First-principles data

PtIr<sub>2</sub>(NH<sub>3</sub>)<sub>10</sub>Cl<sub>10</sub> (C2/m, monoclinic) / r²SCAN+rVV10 / per-atom electron population of the occupied Pt(5d) states 8.0 / Pt 5d-band center vs. VBM (occupied states) -4.54 eV / per-atom electron population of the occupied Ir(5d) states 7.4 / Ir 5d-band center vs. VBM (occupied states) -1.55 eV / per-atom electron population of the occupied N(2p) states 4.2 / N 2p-band center vs. VBM (occupied states) -6.68 eV
ZnICl (Cmmm, orthorhombic) / r²SCAN+rVV10 / hull distance 20 meV/atom / crystal binding energy relative to isolated atoms 2.51 eV atom⁻¹ / mass density 4.03 g/cm3 / DFT+SOC formation energy -1.019 eV atom⁻¹
Pa<sub>2</sub>PuO<sub>7</sub> (R-3m, rhombohedral) / r2SCAN / mean atomic volume 13 A^3/atom
Er<sub>2</sub>GeI<sub>2</sub> (P-3m1, trigonal) / r²SCAN+rVV10 / nearest-neighbour bond length d(Er–Ge) 2.85 angstrom / nearest-neighbour bond length d(Er–I) 3.12 angstrom
Na3ScAl2Se6 (C2/m) / r2SCAN / per-atom electron population of the occupied Sc(3d) states 1.5 / per-atom electron population of the occupied Al(3p) states 1.7 / per-atom electron population of the occupied Se(4p) states 4.9 / Se 4p-band center vs. VBM (occupied states) -2.02 eV
Ca4CmO(BO3)3 (Cm) / r2SCAN / average QTAIM charge of Ca 1.62 e / ⟨q<sub>Bader</sub>⟩(Cm) 2.14 e / average QTAIM charge of B 2.40 e / average QTAIM charge of O -1.58 e
C14 FeBe<sub>2</sub> (P6<sub>3</sub>/mmc, hexagonal) / r2SCAN / Fe atomic magnetic moment μ(Fe) 2.39 μB
ScMgHf<sub>2</sub> (P4mm, tetragonal) / r2SCAN / elastic constant C<sub>11</sub> 154 GPa / elastic constant C<sub>12</sub> 10.5 GPa / elastic constant C<sub>13</sub> 59.2 GPa / elastic constant C<sub>33</sub> 79.4 GPa / elastic constant C<sub>44</sub> 67.7 GPa / elastic constant C<sub>66</sub> 27.6 GPa
SrCa<sub>3</sub>Rh (P-1, triclinic) / r2SCAN / orbital-resolved DOS at E<sub>F</sub> for Sr 4d (eV⁻¹ per Sr atom) 0.72 / orbital-resolved DOS at E<sub>F</sub> for Ca 3d (eV⁻¹ per Ca atom) 0.41 / orbital-resolved DOS at E<sub>F</sub> for Rh 4d (eV⁻¹ per Rh atom) 0.18
TiCr<sub>3</sub>Ga<sub>2</sub>C<sub>2</sub> (P3m1, trigonal) / r2SCAN / average volume of titanium atoms by Bader partitioning 9.6 Å³ / average volume of chromium atoms by Bader partitioning 9.9 Å³ / average volume of gallium atoms by Bader partitioning 18.9 Å³ / average volume of carbon atoms by Bader partitioning 10.8 Å³
Ni<sub>6</sub>BAs<sub>2</sub> (P-62m, hexagonal) / r2SCAN / mean atomic volume 11 A^3/atom
CsNa<sub>2</sub>NbO<sub>4</sub> (I-42m, tetragonal) / r2SCAN / electron effective mass in the ab plane 0.61 m₀ / electron mass parallel to the c-axis 0.68 m₀